Simulation summary

alpha-cristobalite SiO2 (101) surface carrying 4.9 × 10¹⁴ single silanols/cm², band of the O-H stretch of weakly hydrogen-bonded OH bonded to Si (one mode per cell) at the reacting site after the step O-SiMe3* + AlMe2(OiPr) → O-AlMe(OiPr)* + SiMe4 (earlier: SiMe3(NMe2) binds at O-H and loses NMe2 as HNMe2), cell area 1.6 nm² / rev-vdW-DF2 (remark: such values missed their lab check in r2SCAN+rVV10; the product may have lower forms) / harmonic wavenumber 3480 cm-1